| Formula | Symmetry | System | Functional | Electron-phonon coupling λ in r2SCAN, with any correction for spin-orbit coupling |
|---|---|---|---|---|
| ScZr<sub>2</sub> | P6/mmm | spin-orbit: if heavy | linear response in r²SCAN | 0.87 |
| AlRh<sub>4</sub>Sc<sub>3</sub> | P4/nmm | - | linear response in r²SCAN | 0.08 |
| Ba<sub>3</sub>O<sub>2</sub> | P4/nmm | spin-orbit: if heavy | linear response in r²SCAN | 0.41 |